First-principles data

Formula; Space group; Method; Crystal density [g cm⁻³]; Energy relative to competing phases [meV/atom]; Atomisation energy per atom [eV per atom]; Total density of states (TDOS) at EF [per eV per atom]
YZr3C3N; P4/mmm; r²SCAN; 6.36; 55; 7.29; 0.09